First-principles data

Task: estimate the HSE06 + SOC result for valence-band holes in LaOSe in #64.
Answer: Seebeck coefficient at 900 K (doping 1e+18 per cm³) 606 μV/K, Seebeck coefficient at 900 K (doping 1e+19 per cm³) 414 μV/K, Seebeck coefficient at 900 K (doping 1e+20 per cm³) 216 μV/K and Seebeck coefficient at 900 K (doping 1e+21 per cm³) 46 μV/K

Task: estimate the r2SCAN + SOC result for electron transport in KAsF6 in #148.
Answer: Seebeck coefficient at 900 K (doping 1e+18 per cm³) -625 μV/K, Seebeck coefficient at 900 K (doping 1e+19 per cm³) -427 μV/K, Seebeck coefficient at 900 K (doping 1e+20 per cm³) -235 μV/K and Seebeck coefficient at 900 K (doping 1e+21 per cm³) -80 μV/K

Task: estimate the HSE06 + SOC result for holes in YSbS3 in P21/m.
Answer: Seebeck coefficient at 900 K (doping 1e+18 per cm³) 633 μV/K, Seebeck coefficient at 900 K (doping 1e+19 per cm³) 437 μV/K, Seebeck coefficient at 900 K (doping 1e+20 per cm³) 249 μV/K and Seebeck coefficient at 900 K (doping 1e+21 per cm³) 91 μV/K

Task: estimate the r2SCAN + SOC result for valence-band holes in C5H6BiCl4N in #9.
Answer: Seebeck coefficient at 900 K (doping 1e+18 per cm³) 732 μV/K, Seebeck coefficient at 900 K (doping 1e+19 per cm³) 534 μV/K, Seebeck coefficient at 900 K (doping 1e+20 per cm³) 336 μV/K and Seebeck coefficient at 900 K (doping 1e+21 per cm³) 141 μV/K

Task: estimate the r2SCAN + SOC result for valence-band holes in CdGa4As4Se in #160 (remark: The undoped crystal's own electrons and holes change the coefficient by 10 μV/K or more up to 10¹⁸ per cm³ at 900 K, and the second set's often at heavier doping and lower temperature too. Those values hang on the gap, and on giving electrons and holes the same relaxation time. r2SCAN usually makes a gap too narrow. HSE06 gives these bands a gap of 1.04 eV).
Answer: Seebeck coefficient at 900 K (doping 1e+18 per cm³) 329 μV/K, Seebeck coefficient at 900 K (doping 1e+19 per cm³) 399 μV/K, Seebeck coefficient at 900 K (doping 1e+20 per cm³) 226 μV/K and Seebeck coefficient at 900 K (doping 1e+21 per cm³) 105 μV/K

Task: estimate the r2SCAN + SOC result for valence-band holes in Mg2Ga2Se2S3 in #164.
Answer: Seebeck coefficient at 900 K (doping 1e+18 per cm³) 751 μV/K, Seebeck coefficient at 900 K (doping 1e+19 per cm³) 552 μV/K, Seebeck coefficient at 900 K (doping 1e+20 per cm³) 354 μV/K and Seebeck coefficient at 900 K (doping 1e+21 per cm³) 162 μV/K

Q: What does r2SCAN + SOC give for electron transport in ZrCl in #166 (remark: The undoped crystal's own electrons and holes change the coefficient by 10 μV/K or more up to 10²¹ per cm³ at 300 K, up to 10²¹ at 600 K and up to 10²¹ at 900 K, and the second set's often at heavier doping and lower temperature too. Those values hang on the overlap, and on giving electrons and holes the same relaxation time. r2SCAN can close a real gap. HSE06 gives these bands no gap)?
A: The Seebeck coefficient at 900 K (doping 1e+18 per cm³) is -47 μV/K, the Seebeck coefficient at 900 K (doping 1e+19 per cm³) is -47 μV/K, the Seebeck coefficient at 900 K (doping 1e+20 per cm³) is -52 μV/K and the Seebeck coefficient at 900 K (doping 1e+21 per cm³) is -82 μV/K.

Q: What does r2SCAN + SOC give for electron transport in LuGaO3 in #185?
A: The Seebeck coefficient at 900 K (doping 1e+18 per cm³) is -511 μV/K, the Seebeck coefficient at 900 K (doping 1e+19 per cm³) is -315 μV/K and the Seebeck coefficient at 900 K (doping 1e+20 per cm³) is -141 μV/K.

Q: What does r2SCAN + SOC give for valence-band holes in apatite-type Ba2La3Si3O12F (remark: The holes are so heavy that they may hop rather than move in bands, which the calculation assumes)?
A: The Seebeck coefficient at 900 K (doping 1e+18 per cm³) is 809 μV/K, the Seebeck coefficient at 900 K (doping 1e+19 per cm³) is 611 μV/K, the Seebeck coefficient at 900 K (doping 1e+20 per cm³) is 413 μV/K and the Seebeck coefficient at 900 K (doping 1e+21 per cm³) is 221 μV/K.

Q: What does r2SCAN + SOC give for valence-band holes in Ca2Ta2O7 in #227?
A: The Seebeck coefficient at 900 K (doping 1e+18 per cm³) is 819 μV/K, the Seebeck coefficient at 900 K (doping 1e+19 per cm³) is 621 μV/K, the Seebeck coefficient at 900 K (doping 1e+20 per cm³) is 423 μV/K and the Seebeck coefficient at 900 K (doping 1e+21 per cm³) is 225 μV/K.

Task: estimate the r2SCAN + SOC result for electron transport in double perovskite Sr2MgMoO6 in #87.
Answer: Seebeck coefficient at 900 K (doping 1e+18 per cm³) -789 μV/K, Seebeck coefficient at 900 K (doping 1e+19 per cm³) -591 μV/K, Seebeck coefficient at 900 K (doping 1e+20 per cm³) -393 μV/K and Seebeck coefficient at 900 K (doping 1e+21 per cm³) -202 μV/K

Q: What does HSE06 + SOC give for electron transport in wurtzite-derived BeSiN2?
A: The Seebeck coefficient at 900 K (doping 1e+18 per cm³) is -613 μV/K, the Seebeck coefficient at 900 K (doping 1e+19 per cm³) is -416 μV/K, the Seebeck coefficient at 900 K (doping 1e+20 per cm³) is -229 μV/K and the Seebeck coefficient at 900 K (doping 1e+21 per cm³) is -115 μV/K.

Q: What does HSE06 + SOC give for electrons in AgBO2 in Cc?
A: The Seebeck coefficient at 900 K (doping 1e+18 per cm³) is -617 μV/K, the Seebeck coefficient at 900 K (doping 1e+19 per cm³) is -419 μV/K, the Seebeck coefficient at 900 K (doping 1e+20 per cm³) is -227 μV/K and the Seebeck coefficient at 900 K (doping 1e+21 per cm³) is -76 μV/K.

Q: What does HSE06 + SOC give for valence-band holes in La2WN4 in #70?
A: The Seebeck coefficient at 900 K (doping 1e+18 per cm³) is 794 μV/K, the Seebeck coefficient at 900 K (doping 1e+19 per cm³) is 596 μV/K, the Seebeck coefficient at 900 K (doping 1e+20 per cm³) is 398 μV/K and the Seebeck coefficient at 900 K (doping 1e+21 per cm³) is 207 μV/K.

Task: estimate the r2SCAN + SOC result for valence-band holes in β-TeO3.
Answer: Seebeck coefficient at 900 K (doping 1e+18 per cm³) 862 μV/K, Seebeck coefficient at 900 K (doping 1e+19 per cm³) 663 μV/K, Seebeck coefficient at 900 K (doping 1e+20 per cm³) 465 μV/K and Seebeck coefficient at 900 K (doping 1e+21 per cm³) 267 μV/K

Q: What does r2SCAN + SOC give for electrons in Li2ZnCl4 in Fd-3m?
A: The Seebeck coefficient at 900 K (doping 1e+18 per cm³) is -563 μV/K, the Seebeck coefficient at 900 K (doping 1e+19 per cm³) is -367 μV/K and the Seebeck coefficient at 900 K (doping 1e+20 per cm³) is -190 μV/K.

Task: estimate the r2SCAN + SOC result for valence-band holes in ullmannite-type IrSbSe in #198.
Answer: Seebeck coefficient at 900 K (doping 1e+18 per cm³) 709 μV/K, Seebeck coefficient at 900 K (doping 1e+19 per cm³) 521 μV/K, Seebeck coefficient at 900 K (doping 1e+20 per cm³) 326 μV/K and Seebeck coefficient at 900 K (doping 1e+21 per cm³) 149 μV/K

Task: estimate the r2SCAN + SOC result for valence-band holes in Zr2Ni2InBi in #122 (remark: The undoped crystal's own electrons and holes change the coefficient by 10 μV/K or more up to 10¹⁹ per cm³ at 600 K and up to 10²⁰ at 900 K, and the second set's often at heavier doping and lower temperature too. Those values, of which some even have their sign reversed, hang on the gap, and on giving electrons and holes the same relaxation time. HSE06 gives these bands a gap of 0.50 eV).
Answer: Seebeck coefficient at 900 K (doping 1e+18 per cm³) -151 μV/K, Seebeck coefficient at 900 K (doping 1e+19 per cm³) -55 μV/K, Seebeck coefficient at 900 K (doping 1e+20 per cm³) 313 μV/K and Seebeck coefficient at 900 K (doping 1e+21 per cm³) 182 μV/K

Q: What does r2SCAN + SOC give for valence-band holes in Zn2Si2SbAs3 in #5 (remark: The undoped crystal's own electrons and holes change the coefficient by 10 μV/K or more up to 10¹⁸ per cm³ at 900 K, and the second set's often at heavier doping and lower temperature too. Those values hang on the gap, and on giving electrons and holes the same relaxation time. r2SCAN usually makes a gap too narrow. HSE06 gives these bands a gap of 1.29 eV)?
A: The Seebeck coefficient at 900 K (doping 1e+18 per cm³) is 603 μV/K, the Seebeck coefficient at 900 K (doping 1e+19 per cm³) is 427 μV/K, the Seebeck coefficient at 900 K (doping 1e+20 per cm³) is 246 μV/K and the Seebeck coefficient at 900 K (doping 1e+21 per cm³) is 114 μV/K.

Task: estimate the r2SCAN + SOC result for valence-band holes in Ba5Sb3F in #140 (remark: The undoped crystal's own electrons and holes change the coefficient by 10 μV/K or more up to 10¹⁸ per cm³ at 900 K, and the second set's often at heavier doping and lower temperature too. Those values hang on the gap, and on giving electrons and holes the same relaxation time. r2SCAN usually makes a gap too narrow. HSE06 gives these bands a gap of 0.95 eV).
Answer: Seebeck coefficient at 900 K (doping 1e+18 per cm³) 224 μV/K, Seebeck coefficient at 900 K (doping 1e+19 per cm³) 383 μV/K, Seebeck coefficient at 900 K (doping 1e+20 per cm³) 207 μV/K and Seebeck coefficient at 900 K (doping 1e+21 per cm³) 53 μV/K

Q: What does r2SCAN + SOC give for valence-band holes in RuAl2 in #139 (remark: The undoped crystal's own electrons and holes change the coefficient by 10 μV/K or more up to 10¹⁹ per cm³ at 300 K, up to 10²⁰ at 600 K and up to 10²⁰ at 900 K, and the second set's often at heavier doping and lower temperature too. Those values hang on the overlap, and on giving electrons and holes the same relaxation time. HSE06 gives these bands a gap of 0.45 eV)?
A: The Seebeck coefficient at 900 K (doping 1e+18 per cm³) is 64 μV/K, the Seebeck coefficient at 900 K (doping 1e+19 per cm³) is 66 μV/K, the Seebeck coefficient at 900 K (doping 1e+20 per cm³) is 88 μV/K and the Seebeck coefficient at 900 K (doping 1e+21 per cm³) is 103 μV/K.

Task: estimate the r2SCAN + SOC result for electron transport in ordered CdSe0.5S0.5 in #115.
Answer: Seebeck coefficient at 900 K (doping 1e+18 per cm³) -381 μV/K, Seebeck coefficient at 900 K (doping 1e+19 per cm³) -196 μV/K and Seebeck coefficient at 900 K (doping 1e+20 per cm³) -70 μV/K

Q: What does r2SCAN + SOC give for valence-band holes in GaTaO4 in #12?
A: The Seebeck coefficient at 900 K (doping 1e+18 per cm³) is 850 μV/K, the Seebeck coefficient at 900 K (doping 1e+19 per cm³) is 652 μV/K, the Seebeck coefficient at 900 K (doping 1e+20 per cm³) is 453 μV/K and the Seebeck coefficient at 900 K (doping 1e+21 per cm³) is 256 μV/K.

Task: estimate the r2SCAN + SOC result for electrons in Na2TiGeO5 in P4/nmm.
Answer: Seebeck coefficient at 900 K (doping 1e+18 per cm³) -832 μV/K, Seebeck coefficient at 900 K (doping 1e+19 per cm³) -634 μV/K, Seebeck coefficient at 900 K (doping 1e+20 per cm³) -436 μV/K and Seebeck coefficient at 900 K (doping 1e+21 per cm³) -236 μV/K

Task: estimate the r2SCAN + SOC result for electron transport in ST12 Ge (remark: The undoped crystal's own electrons and holes change the coefficient by 10 μV/K or more up to 10¹⁸ per cm³ at 900 K, and the second set's often at heavier doping and lower temperature too. Those values hang on the gap, and on giving electrons and holes the same relaxation time. r2SCAN usually makes a gap too narrow. HSE06 gives these bands a gap of 0.93 eV).
Answer: Seebeck coefficient at 900 K (doping 1e+18 per cm³) -329 μV/K, Seebeck coefficient at 900 K (doping 1e+19 per cm³) -365 μV/K, Seebeck coefficient at 900 K (doping 1e+20 per cm³) -223 μV/K and Seebeck coefficient at 900 K (doping 1e+21 per cm³) -127 μV/K

Task: estimate the HSE06 + SOC result for holes in TiSb2 in I4/mcm.
Answer: Seebeck coefficient at 900 K (doping 1e+18 per cm³) -29 μV/K, Seebeck coefficient at 900 K (doping 1e+19 per cm³) -29 μV/K, Seebeck coefficient at 900 K (doping 1e+20 per cm³) -24 μV/K and Seebeck coefficient at 900 K (doping 1e+21 per cm³) 36 μV/K

Q: What does HSE06 + SOC give for valence-band holes in CuGe2P3 in #9?
A: The Seebeck coefficient at 900 K (doping 1e+18 per cm³) is 222 μV/K, the Seebeck coefficient at 900 K (doping 1e+19 per cm³) is 395 μV/K, the Seebeck coefficient at 900 K (doping 1e+20 per cm³) is 222 μV/K and the Seebeck coefficient at 900 K (doping 1e+21 per cm³) is 88 μV/K.

Q: What does HSE06 + SOC give for electron transport in ZrV2O7 in #205?
A: The Seebeck coefficient at 900 K (doping 1e+18 per cm³) is -715 μV/K, the Seebeck coefficient at 900 K (doping 1e+19 per cm³) is -516 μV/K, the Seebeck coefficient at 900 K (doping 1e+20 per cm³) is -320 μV/K and the Seebeck coefficient at 900 K (doping 1e+21 per cm³) is -138 μV/K.

Q: What does r2SCAN + SOC give for electron transport in ordered Hg0.75Cd0.25Se in #31 (remark: The undoped crystal's own electrons and holes change the coefficient by 10 μV/K or more up to 10¹⁸ per cm³ at 300 K, up to 10¹⁸ at 600 K and up to 10¹⁹ at 900 K, and the second set's often at heavier doping and lower temperature too. Those values hang on the gap, and on giving electrons and holes the same relaxation time. r2SCAN can close a real gap. HSE06 gives these bands a gap of 0.21 eV)?
A: The Seebeck coefficient at 900 K (doping 1e+18 per cm³) is -74 μV/K and the Seebeck coefficient at 900 K (doping 1e+19 per cm³) is -86 μV/K.

Task: estimate the r2SCAN + SOC result for holes in BaLa2MgO5 in Immm.
Answer: Seebeck coefficient at 900 K (doping 1e+18 per cm³) 830 μV/K, Seebeck coefficient at 900 K (doping 1e+19 per cm³) 632 μV/K, Seebeck coefficient at 900 K (doping 1e+20 per cm³) 433 μV/K and Seebeck coefficient at 900 K (doping 1e+21 per cm³) 236 μV/K

Q: What does HSE06 + SOC give for valence-band holes in β-BaZn2As2?
A: The Seebeck coefficient at 900 K (doping 1e+18 per cm³) is -34 μV/K, the Seebeck coefficient at 900 K (doping 1e+19 per cm³) is 148 μV/K, the Seebeck coefficient at 900 K (doping 1e+20 per cm³) is 184 μV/K and the Seebeck coefficient at 900 K (doping 1e+21 per cm³) is 123 μV/K.

Task: estimate the r2SCAN + SOC result for electrons in Ba3MgPtO6 in R-3c (remark: The electrons are so heavy that they may hop rather than move in bands, which the calculation assumes).
Answer: Seebeck coefficient at 900 K (doping 1e+18 per cm³) -860 μV/K, Seebeck coefficient at 900 K (doping 1e+19 per cm³) -661 μV/K, Seebeck coefficient at 900 K (doping 1e+20 per cm³) -463 μV/K and Seebeck coefficient at 900 K (doping 1e+21 per cm³) -263 μV/K